Compound & Space group & Case & Theory & Interatomic distance for the most elongated Cu–Cu neighbor pair under 7.5% tensile strain [angstrom] & Interatomic distance for the most elongated Cu–Cu neighbor pair under 8.1% tensile strain [angstrom] & Interatomic distance for the most elongated Cu–Cu neighbor pair under 8.8% tensile strain [angstrom] & Interatomic distance for the most elongated Cu–Cu neighbor pair under 10% tensile strain [angstrom] \\
\hline
Cu & Fm-3m, cubic & periodically ordered alloy containing 1 Al_Cu per 16 Cu lattice sites, neutral Im-3m Cu15Al cell, [110] uniaxial tensile loading, all other stresses relaxed to zero & DFT-r2SCAN & 2.744 & 2.762 & 2.780 & 2.818 \\